Calculated properties

At the DFT-r2SCAN level, Sr2Cu2Zn (Immm) shows a superconducting critical temperature T$_c$ at μ* = 0.10 of 0.38 K and a superconducting critical temperature T$_c$ at μ* = 0.16 of 0.00 K. According to PBEsol + spin-orbit coupling, Au$_2$Sr (Imma, #74) has a superconducting critical temperature T$_c$ at μ* = 0.10 of 0.00 K and a superconducting critical temperature T$_c$ at μ* = 0.16 of 0.00 K. At the PBEsol + spin-orbit coupling level, In4Sb3Se (I-42m) shows a superconducting critical temperature T$_c$ at μ* = 0.10 of 0.19 K and a superconducting critical temperature T$_c$ at μ* = 0.16 of 0.00 K. At the DFT-r2SCAN level, Nb$_2$Se (C2/m, #12) shows a superconducting critical temperature T$_c$ at μ* = 0.10 of 4.5 K and a superconducting critical temperature T$_c$ at μ* = 0.16 of 2.0 K. At the PBEsol + spin-orbit coupling level, GeSbTe3 (R3m) shows a superconducting critical temperature T$_c$ at μ* = 0.10 of 1.7 K and a superconducting critical temperature T$_c$ at μ* = 0.16 of 0.68 K. At the PBEsol + spin-orbit coupling level, Pd3Tl2S2 (R-3m) shows a superconducting critical temperature T$_c$ at μ* = 0.10 of 0.16 K and a superconducting critical temperature T$_c$ at μ* = 0.16 of 0.00 K. At the PBEsol + spin-orbit coupling level, AuCa (Cmcm, #63) shows a superconducting critical temperature T$_c$ at μ* = 0.10 of 0.20 K and a superconducting critical temperature T$_c$ at μ* = 0.16 of 0.00 K. At the DFT-r2SCAN level, Ti$_5$Ga$_2$N$_3$ (R$\bar{3}$m, #166) shows a superconducting critical temperature T$_c$ at μ* = 0.10 of 6.1 K and a superconducting critical temperature T$_c$ at μ* = 0.16 of 2.2 K. At the PBEsol + spin-orbit coupling level, Hf$_3$Se$_2$ (I4/mmm, #139) shows a superconducting critical temperature T$_c$ at μ* = 0.10 of 0.00 K and a superconducting critical temperature T$_c$ at μ* = 0.16 of 0.00 K. At the DFT-r2SCAN level, GaNb$_2$C (R3m, #160) shows a superconducting critical temperature T$_c$ at μ* = 0.10 of 1.2 K and a superconducting critical temperature T$_c$ at μ* = 0.16 of 0.21 K. At the DFT-r2SCAN level, FeB-type NiY shows a superconducting critical temperature T$_c$ at μ* = 0.10 of 0.34 K and a superconducting critical temperature T$_c$ at μ* = 0.16 of 0.00 K. According to DFT-r2SCAN, In$_6$Y$_5$La (Immm, #71) has a superconducting critical temperature T$_c$ at μ* = 0.10 of 0.00 K and a superconducting critical temperature T$_c$ at μ* = 0.16 of 0.00 K. At the DFT-r2SCAN level, Y2Al3Si2 (C2/m) shows a superconducting critical temperature T$_c$ at μ* = 0.10 of 0.00 K and a superconducting critical temperature T$_c$ at μ* = 0.16 of 0.00 K. At the DFT-r2SCAN level, Pt$_8$Ti (I4/mmm, #139) shows a superconducting critical temperature T$_c$ at μ* = 0.10 of 0.29 K and a superconducting critical temperature T$_c$ at μ* = 0.16 of 0.00 K. At the PBEsol + spin-orbit coupling level, Sc$_3$Sb$_2$Te (P6$_3$/mmc, #194) shows a superconducting critical temperature T$_c$ at μ* = 0.10 of 0.00 K and a superconducting critical temperature T$_c$ at μ* = 0.16 of 0.00 K. At the DFT-r2SCAN level, Pt$_5$Pd$_2$Zr (I4/mmm, #139) shows a superconducting critical temperature T$_c$ at μ* = 0.10 of 0.23 K and a superconducting critical temperature T$_c$ at μ* = 0.16 of 0.00 K. At the DFT-PBEsol level, Zr$_3$P (P4$_2$/n, #86) shows a superconducting critical temperature T$_c$ at μ* = 0.10 of 1.8 K and a superconducting critical temperature T$_c$ at μ* = 0.16 of 0.44 K. According to DFT-r2SCAN, TiNbP (Pnma) has a superconducting critical temperature T$_c$ at μ* = 0.10 of 0.00 K and a superconducting critical temperature T$_c$ at μ* = 0.16 of 0.00 K. At the DFT-r2SCAN level, InHf$_2$C MAX phase (P6$_3$/mmc, #194) shows a superconducting critical temperature T$_c$ at μ* = 0.10 of 0.00 K and a superconducting critical temperature T$_c$ at μ* = 0.16 of 0.00 K. According to DFT-r2SCAN, SnPtY (P$\bar{6}$2m, #189) has a superconducting critical temperature T$_c$ at μ* = 0.10 of 0.00 K and a superconducting critical temperature T$_c$ at μ* = 0.16 of 0.00 K. According to DFT-r2SCAN, CoPtO2 (R-3m) has a superconducting critical temperature T$_c$ at μ* = 0.10 of 0.00 K and a superconducting critical temperature T$_c$ at μ* = 0.16 of 0.00 K. According to DFT-r2SCAN, Rh$_3$MgSc$_2$ (P4/mmm, #123) has a superconducting critical temperature T$_c$ at μ* = 0.10 of 0.00 K and a superconducting critical temperature T$_c$ at μ* = 0.16 of 0.00 K. At the PBEsol + spin-orbit coupling level, CrB-type PtTh shows a superconducting critical temperature T$_c$ at μ* = 0.10 of 0.16 K and a superconducting critical temperature T$_c$ at μ* = 0.16 of 0.00 K. At the PBEsol + spin-orbit coupling level, NiPtSi2 (P21/m) shows a superconducting critical temperature T$_c$ at μ* = 0.10 of 0.73 K and a superconducting critical temperature T$_c$ at μ* = 0.16 of 0.00 K.